Computed values

BLYP run on Ni3V2O8 [Cmce], Al substituting for V, 1 in 4 finished: net spin magnetic moment per cell = 10 μ_B, maximum site-projected spin moment = 1.489 μ_B